r2SCAN + Boltzmann transport gives D513 Ni2Al3(11-20) with a flat, clean surface (primitive surface cell) (remark: this method missed its lab check on pure metals) a diffusivity of surface scattering, 1 - p (0 if perfectly specular) of 0.084, a surface-scattering contribution to the resistivity–thickness product per surface, thick-film limit, averaged over current directions of 2.55 μΩ cm nm, a (ρ − ρ_bulk)·d per surface of a thick film, current parallel to [0001] of 2.51 μΩ cm nm, a (ρ − ρ_bulk)·d per surface of a thick film, current parallel to [1-100] of 2.60 μΩ cm nm, a fraction of drift momentum lost in electron scattering, 1 - p, before relaxation (0 if specular) of 0.096 and a Δρ·d per surface, thick-film limit, p = 0 of 30.41 μΩ cm nm.
transition-state theory on rev-vdW-DF2//r2SCAN+rVV10 gives the reaction Mo(cht)(CO)3 → Mo(cht)(CO)2* + CO (Mo(cht)(CO)3 = tricarbonyl(cycloheptatriene)molybdenum) at a full inhibitor layer of acetylacetone (enol) (bound by Hacac + NH2* → C5H7O2* + NH3; 3.4 per nm²) on amorphous Si3N4 with 4.3 NH2 and 4.3 NH per nm² (1.16 nm² cell, gas at 10 Pa) (remark: not checked against measurements; from a constrained structure, not a true saddle; its edge-sharing tetrahedra may be unusually reactive; one patch of a glass that a learned potential made; the final products' energy is unknown; the slab has a lower form; with estimated vibrations) a lg(r_net / s⁻¹) per site, competing pathways excluded, T = 150 °C of -72.8, a lg(r_net / s⁻¹) per site, competing pathways excluded, T = 250 °C of -59.2 and a lg(r_net / s⁻¹) per site, competing pathways excluded, T = 350 °C of -50.0.
PBE0-D3(BJ) on r2SCAN+rVV10 geometries gives the reaction Si-H + NH3 → Si-NH2 + H2 of one molecule with one Si-H bond in a-SiN:H with 20 at.% H (Si44N62H26 model) (at one bond of length 1.48 Å chosen for a low saddle-point energy, nearest-neighbour distances of the attacked Si 1.48 Å (H) and 1.78, 1.81, 1.82 Å (N), leaving H coordinated to 1 Si) (remark: the glass is a bond-switching model) a calculated electronic gap of the cell at k = 0 before the gas molecule enters of 5.20 eV, a calculated Eg(Γ) of the cell in the reactant complex of 5.19 eV, a calculated electronic gap of the cell at k = 0 in the transition state (TS) of 4.65 eV and a calculated Γ–Γ gap of the periodic cell in the product configuration of 5.21 eV.
r2SCAN+rVV10 predicts that a vacuum-separated ZrO2 (001) slab containing 6 cation planes and constructed from the non-centrosymmetric orthorhombic structure (space group Pca2_1) (clean slab at +1.5% equibiaxial strain, polar axis along [001], surfaces named for the initial (as-cut) polarization direction) (remark: not checked against measurements; the film left that phase as it relaxed, and what it became depends on the search) has a cation Bader charge averaged over cation layer 1 (layer 1 at the positive polar face) of 2.58 e, a cation Bader charge averaged over cation layer 2 (layer 1 at the positive polar face) of 2.66 e, a cation Bader charge averaged over cation layer 3 (layer 1 at the positive polar face) of 2.67 e, a cation Bader charge averaged over cation layer 4 (layer 1 at the positive polar face) of 2.67 e, a cation Bader charge averaged over cation layer 5 (layer 1 at the positive polar face) of 2.66 e and a cation Bader charge averaged over cation layer 6 (layer 1 at the positive polar face) of 2.58 e.